DFT results

Formula; Space group; Case; Theory; Remark; Result
KB12Si; No. 123; -; SevenNet-l3i5 (machine-learned potential); -; "elastic constant C11 291.4 GPa; elastic constant C12 55.05 GPa; elastic constant C13 56.06 GPa; elastic constant C33 290.2 GPa; elastic constant C44 -56.36 GPa"
SnSbBr; P3m1; -; DFT-LDA; doubtful: the cell is unstable against strain in DFT; "elastic constant C11 52.19 GPa; elastic constant C12 31.97 GPa; elastic constant C13 28.35 GPa; elastic constant C33 46.02 GPa; elastic constant C44 -13.03 GPa"
AgLi7O4; No. 166; -; MACE-MPA-0 (machine-learned potential); -; "elastic constant C11 77.80 GPa; elastic constant C12 42.28 GPa; elastic constant C13 21.70 GPa; elastic constant C33 77.40 GPa; elastic constant C44 7.66 GPa"
NiPtAgAl; No. 216; -; DFT (PBEsol); doubtful: the cell is unstable against strain in DFT; "elastic constant C11 150.1 GPa; elastic constant C12 200.8 GPa; elastic constant C44 48.99 GPa"
PtFeNiAl; No. 216; -; PET-OMat-S (machine-learned potential); -; "elastic constant C11 121.4 GPa; elastic constant C12 186.6 GPa; elastic constant C44 77.38 GPa"
Sn4ZnSe5; No. 139; -; MACE-MPA-0 (machine-learned potential); -; "elastic constant C11 58.16 GPa; elastic constant C12 32.43 GPa; elastic constant C13 5.59 GPa; elastic constant C33 28.27 GPa; elastic constant C44 -2.15 GPa"
CuBiTe2; R3m; -; PET-MAD-S 1.6 (machine-learned potential); -; "elastic constant C11 33.58 GPa; elastic constant C12 45.33 GPa; elastic constant C13 33.79 GPa; elastic constant C33 65.38 GPa; elastic constant C44 -68.58 GPa"
HfZr2Ga; Fm-3m; -; PET-OMat-S (machine-learned potential); -; "elastic constant C11 85.44 GPa; elastic constant C12 99.15 GPa; elastic constant C44 52.30 GPa"
B2 LiAg; -; -; CHGNet 0.3.0 (machine-learned potential); -; "elastic constant C11 34.76 GPa; elastic constant C12 38.72 GPa; elastic constant C44 24.61 GPa"
PbCdGeSe4; No. 82; -; PET-MAD-S 1.6 (machine-learned potential); -; "elastic constant C11 35.99 GPa; elastic constant C12 16.10 GPa; elastic constant C13 13.85 GPa; elastic constant C33 17.05 GPa; elastic constant C44 4.29 GPa"
BaSc2Si2; No. 99; -; PET-OMAD-S+D3(BJ) (machine-learned potential); -; "elastic constant C11 71.25 GPa; elastic constant C12 6.20 GPa; elastic constant C13 27.70 GPa; elastic constant C33 54.29 GPa; elastic constant C44 -3.98 GPa"
Heusler LiIrGa2; -; -; SevenNet-0 (machine-learned potential); -; "elastic constant C11 121.5 GPa; elastic constant C12 127.5 GPa; elastic constant C44 49.81 GPa"
Co2NiSn; No. 225; -; MACE-MPA-0 (machine-learned potential); -; "elastic constant C11 176.9 GPa; elastic constant C12 178.2 GPa; elastic constant C44 99.52 GPa"
AgSn2; No. 225; -; PET-OMAD-S (machine-learned potential); -; "elastic constant C11 68.93 GPa; elastic constant C12 50.21 GPa; elastic constant C44 -5.44 GPa"
bcc Co; -; -; CHGNet 0.3.0 (machine-learned potential); doubtful: the cell is unstable against strain in DFT; "elastic constant C11 40.04 GPa; elastic constant C12 137.4 GPa; elastic constant C44 87.87 GPa"
InBN2; No. 156; -; DFT (PBEsol); doubtful: the cell is unstable against strain in DFT; "elastic constant C11 30.35 GPa; elastic constant C12 330.5 GPa; elastic constant C13 110.0 GPa; elastic constant C33 562.9 GPa; elastic constant C44 48.71 GPa"
PtH; No. 225; -; PET-OMat-S (machine-learned potential); doubtful: the cell is unstable against strain in DFT; "elastic constant C11 109.8 GPa; elastic constant C12 173.1 GPa; elastic constant C44 -34.45 GPa"
Ag2BiSb; P-6m2; -; SevenNet-0 (machine-learned potential); -; "elastic constant C11 53.42 GPa; elastic constant C12 89.05 GPa; elastic constant C13 60.68 GPa; elastic constant C33 115.0 GPa; elastic constant C44 9.15 GPa"
ordered PbHf0.5Ti0.5O3; No. 99; -; MACE-MPA-0 (machine-learned potential); -; "elastic constant C11 240.1 GPa; elastic constant C12 75.09 GPa; elastic constant C13 80.37 GPa; elastic constant C33 104.1 GPa; elastic constant C44 -125.8 GPa"
PbMgS2; No. 156; -; PET-OMat-S (machine-learned potential); -; "elastic constant C11 51.97 GPa; elastic constant C12 27.67 GPa; elastic constant C13 28.48 GPa; elastic constant C33 60.94 GPa; elastic constant C44 -9.59 GPa"
AgCuPdAl; No. 216; fixed AgCuPdSn cell; PET-MAD-S 1.6 (machine-learned potential); -; "elastic constant C11 62.04 GPa; elastic constant C12 65.99 GPa; elastic constant C44 42.33 GPa"
Ag2O; Fm-3m; -; DFT (PBEsol); -; "elastic constant C11 142.9 GPa; elastic constant C12 86.24 GPa; elastic constant C44 -4.54 GPa"
MnZn3; No. 221; -; DFT (PBE); not the ground state; "elastic constant C11 121.3 GPa; elastic constant C12 72.81 GPa; elastic constant C44 77.62 GPa; Hill-averaged Poisson ratio 0.268; longitudinal sound velocity vl (polycrystalline) 4.479 km/s; S-wave velocity of the polycrystalline material 2.521 km/s"
ZnSe2; No. 205; fixed CdSe2 cell; PET-MAD-S 1.6 (machine-learned potential); -; "elastic constant C11 15.16 GPa; elastic constant C12 29.55 GPa; elastic constant C44 31.54 GPa"
ZrNbO4; No. 115; -; MACE-MPA-0 (machine-learned potential); -; "elastic constant C11 314.8 GPa; elastic constant C12 225.0 GPa; elastic constant C13 83.53 GPa; elastic constant C33 280.6 GPa; elastic constant C44 -35.78 GPa"
Sb3Se2S; P-3m1; -; PET-MAD-S 1.6 (machine-learned potential); -; "elastic constant C11 86.27 GPa; elastic constant C12 75.35 GPa; elastic constant C13 55.81 GPa; elastic constant C33 48.45 GPa; elastic constant C44 19.94 GPa"
SnO; No. 225; fixed NiO cell; PET-OMat-S (machine-learned potential); -; "elastic constant C11 898.7 GPa; elastic constant C12 104.1 GPa; elastic constant C44 -434.6 GPa"
TiGe; No. 216; -; MACE-MPA-0 (machine-learned potential); doubtful: the cell is unstable against strain in DFT; "elastic constant C11 46.45 GPa; elastic constant C12 52.91 GPa; elastic constant C44 -12.19 GPa"
AuGaSn; No. 107; -; PET-OMat-S (machine-learned potential); -; "elastic constant C11 63.09 GPa; elastic constant C12 53.25 GPa; elastic constant C13 56.14 GPa; elastic constant C33 78.92 GPa; elastic constant C44 -1.04 GPa"
Ir2FeSn; No. 225; -; PET-OMat-S (machine-learned potential); doubtful: the cell is unstable against strain in DFT; "elastic constant C11 86.22 GPa; elastic constant C12 239.7 GPa; elastic constant C44 66.81 GPa"
AuSn3; Fm-3m; -; PET-OMAD-S (machine-learned potential); -; "elastic constant C11 55.71 GPa; elastic constant C12 70.19 GPa; elastic constant C44 -6.07 GPa"
Na2Mg2CS; No. 99; -; SevenNet-l3i5 (machine-learned potential); -; "elastic constant C11 84.90 GPa; elastic constant C12 -5.07 GPa; elastic constant C13 0.88 GPa; elastic constant C33 42.83 GPa; elastic constant C44 -30.65 GPa"